Simulation summary

Formula; Symmetry; Case; Functional; Remark; Result
the reaction Ir(acac)* → Ir(CH3C(O)CHC(CH2)O)* + H* on Si-terminated IrSi(011) (axes b < a < c); -; acac: acetylacetonate; optB88-vdW//rev-vdW-DF2; this method puts whole depositions too far uphill; reaction energy at infinite separation of the adsorbed species 0.12 eV
Pca2₁ Hf0.5Zr0.5O2 with 18.8% Dy on cation sites, compensated by vacancies on 4.69% of O sites; -; zero stress, single Hf13Zr13Dy6O61 SQS, single domain, axis 1 ∥ long axis, axis 3 ∥ P (fluorite reference); HSE06; "not checked against measurements; the polar phase is strongly distorted; a more distorted form of the stress-free polar phase is lower; uncertain, as one strain is very soft; functionals disagree widely"; piezoelectric coefficient d33 -0.3 pm/V
amorphous InGaZnO_x (In/Ga/Zn molar ratio 1/3/2); -; "O atom (bonded to 1 In and 2 Ga; 2.78 Å from the defect) at an O vacancy holding one H (charge -1; as H on metal; the missing O was bonded to 1 In, 1 Ga and 2 Zn; nearest metals Ga at 1.5 Å, Zn at 1.9 Å, Zn at 2.6 Å, In at 2.7 Å and Ga at 3.6 Å)"; HSE06 on r2SCAN geometries; "such values missed their lab check; a learned potential made the glass; it may ionize in a larger cell; metals trap two of the electrons, and in HSE06 such forms are almost never as stable as charge +1"; nuclear quadrupole coupling constant C_Q of ¹⁷O 5.75 MHz
amorphous ternary oxide containing indium and gallium in a mole ratio of 1 to 2; -; Ga atom (bonded to 4 O at 1.82 to 1.92 Å) (the lower in coupling of 2 such), defect-free, melt-quenched sample 2; r2SCAN with semicore states; "such values missed their lab check; a learned potential made the glass"; nuclear quadrupole coupling constant C_Q of ⁷¹Ga -13.3 MHz
gaseous tungsten hexachloride (WCl6); -; "Cl atom (bonded to W; one of 6 alike), free molecule"; r2SCAN+rVV10; -; internuclear distance of the chlorine-tungsten bond 2.29 Å
amorphous ternary oxide containing indium and zinc in a mole ratio of 1 to 1; -; "O atom (bonded to 4 In; 2.64 Å from the defect) at an O vacancy holding two H (charge 0; as two H on metals; the missing O was bonded to 3 In and 1 Zn; nearest metals Zn at 1.9 Å, In at 2.1 Å, In at 2.2 Å, In at 2.7 Å and Zn at 3.2 Å)"; LAK on r2SCAN geometries; "such values missed their lab check; a learned potential made the glass; the sign means little, as η is near 1"; nuclear quadrupole coupling constant C_Q of ¹⁷O 1.31 MHz
reaction of the OH⁻ anion with GaF2(H2O)–OGa(OH)2(H2O) (model compound for Ga2O3) that cleaves the Ga–O linkage in water; -; hydrolysis in 1 M etchant with 3 extra explicit solvent waters; ωB97M-V/SMD//B3LYP-D4; "this method missed its lab check; the metal has fewer neighbors than in many solids, so may react far more easily than its film; the metal may hold too few waters; ωB97M-V's barriers on metals are below measured ones; forms with a further bridge, which can be much lower, were left out"; "ΔG‡(25 °C, largest rise from reactants or any earlier minimum) 30.5 kJ/mol; base-10 logarithm of the per-bond Eyring rate in s⁻¹ at 25 °C and an etchant concentration of 1 mol L⁻¹ 7.4"
dissociation of adsorbed RhHCl2 into adsorbed RhCl2 and H on Rh(111); -; -; optB88-vdW//rev-vdW-DF2; the same calculation in rev-vdW-DF2 missed its lab check; activation energy from the adsorbed reactant 0.01 eV
monoclinic zirconia; P21/c; carbon substituting for zirconium; r²SCAN; this charge state isn't settled; "minimum C–O interatomic distance in charge state +4 1.27 Å; carbon displacement from the lattice site in the +4 charge state 1.23 Å; minimum C–O interatomic distance in charge state +1 1.28 Å; carbon displacement from the lattice site in the +1 charge state 1.31 Å"
one Mn atom on free-standing pristine monolayer h-BN, at 4% biaxial tension; -; -; HSE06+rVV10 on r2SCAN+rVV10 geometries; the same calculation in r2SCAN+rVV10 missed its lab check; "E_ads at the most favorable site, referenced to the isolated atom, positive for binding 0.17 eV; ΔETS for atom permeation, referenced to the gas-phase atom 5.35 eV"
HfO2; Pca21; Ti on Hf's site, net spin 0 μB at charge 0 and 1 μB at charge -1; HISS; such values missed their lab check; "spectral width of the emission at T = 0 K (e⁻ capture, initial q = 0) 0.62 eV; PL FWHM (0 K, hole capture, initial charge -1) 0.56 eV"
copper; Fm-3m; sulfur interstitial, preferred site, S with 6 Cu nearest neighbors, H2S as S source and H2 as by-product; r2SCAN+rVV10 on rescaled r2SCAN geometries; not checked against measurements; "dissolution energy neglecting zero-point vibrations 2.91 eV; solution energy with zero-point vibrational energy (ZPVE) evaluated at the r2SCAN level 2.83 eV"